DD-PBE0 on HSE06 geometries gives a palladium substitutional in diamond (carbon) (charge -1, spin 3/2, about Td symmetry, nucleus: Pd with 12 C at 1.87 to 2.58 Å, part of the defect and with the most spin) (remark: transition-metal guests' couplings missed their lab check; the orbital term is left out, and may be large) a Pd-105 anisotropic hf coupling b (A_parallel = a_iso + 2b) of 0.00 MHz.